Simulation summary

Within rev-vdW-DF2//r2SCAN+rVV10, the etch step *NH2 + *NH → *N + NH3(g) (NH3 forming from NH2 and a neighbouring NH; once the site has reacted with 3 HBr) on clean AlN(10-10) surface (A_cell = 0.93 nm²) (remark: not checked against measurements; the initial surface may have a lower form) is found to have a reaction energy for infinitely separated products of 4.07 eV and an energy of reaction to the adsorbed products, before desorption of 2.67 eV.